Computed values

HSE06 run on AlLiSi2N4 (Pc) finished: enthalpy of formation = -1.30 eV atom⁻¹
r2SCAN run on Ba5PtAuAl18 (Cm) finished: enthalpy of formation = -0.41 eV atom⁻¹
r2SCAN run on tau1-Al3Fe3Si2 finished: enthalpy of formation = -0.26 eV atom⁻¹
r2SCAN run on YMn3SnB (yttrium manganese tin boride) (P6/mmm) finished: enthalpy of formation = -0.27 eV atom⁻¹
r2SCAN run on Ni2SbTe (P-3m1) finished: enthalpy of formation = -0.15 eV atom⁻¹
r2SCAN+rVV10 run on BaZnS2 (barium zinc sulfide) (Pnma) finished: enthalpy of formation = -1.70 eV atom⁻¹
r2SCAN+U run on Ba2BiCuO6 (barium bismuth copper oxide) (Fm-3m) finished: enthalpy of formation = -1.82 eV atom⁻¹
r2SCAN+rVV10 run on 3R-molybdenum diselenide (R3m) finished: enthalpy of formation = -0.75 eV atom⁻¹ [lab value: MoSe2 (P63/mmc): formation enthalpy = -234.4 kJ/mol (298 K, fluorine combustion calorimetry)]
r2SCAN+rVV10 run on Sr3Ca2As3 (strontium calcium arsenide) (P63/mcm) finished: enthalpy of formation = -1.28 eV atom⁻¹
r2SCAN run on KBa7Ni9Ru3Zn4GeAs15 (Pmm2) finished: enthalpy of formation = -0.69 eV atom⁻¹
HSE06 run on ZrC53 (zirconium carbide) (F-43m) finished: enthalpy of formation = 0.33 eV atom⁻¹
B3LYP run on V2ScSr2TlO10 (P-1) finished: enthalpy of formation = -2.83 eV atom⁻¹